Simulation summary

When an extra calcium atom in sp² amorphous BN (charge 0, mean over cells) is calculated with DFT (r2SCAN) (remark: the glass is a bond-switching model), the QTAIM charge of Ca at the transition state of migration is 1.50 e, the net spin moment at the transition state of migration is 0 μ_B, the shortest interatomic distance to Ca at the migration transition state is 2.32 angstrom and the glass strain energy at the top of the migration barrier is 2.52 eV.
We ran r²SCAN+rVV10 on single Ca atom on a freestanding h-BN sheet, one layer thick, with a divacancy (where it lands) and found that its net Bader charge of Ca is 1.48 e, its Hirshfeld spin population of Ca, N↑ − N↓ is 0.00 μ_B, its total spin magnetic moment is 0 μ_B, its r_min(Ca–N) is 2.13 angstrom and its r_min(Ca–B) is 2.79 angstrom.
When single Ca atom on freestanding pristine monolayer 1H-WS2 (where it lands) is calculated with r²SCAN+rVV10, the net Bader charge of Ca is 1.07 e, the r_min(Ca–S) is 2.78 angstrom and the r_min(Ca–W) is 3.60 angstrom.
When single Ca atom on freestanding 1H-MoS2 monolayer with two adjacent S vacancies in the top S layer (where it lands from below) is calculated with r²SCAN+rVV10, the net Bader charge of Ca is 1.51 e, the Hirshfeld spin population of Ca, N↑ − N↓ is 0.00 μ_B, the total spin magnetic moment is 0 μ_B and the r_min(Ca–S) is 2.56 angstrom.
We ran DFT (r2SCAN) on Ca substituting for Cu at an intrinsic stacking fault (ISF) on (111) in Cu (Fm-3m, no. 225) and found that its net atomic charge of Ca from Bader analysis, site nearest the fault plane is 1.20 e, its nearest-neighbour distance of Ca at the site closest to the fault plane is 2.647 angstrom, its net atomic charge of Ca from Bader analysis, far from the fault is 1.20 e, its Ca nearest-neighbour distance far from the fault plane is 2.645 angstrom and its relaxation volume Ω_rel in the bulk-like region distant from the fault is 14.4 Å³.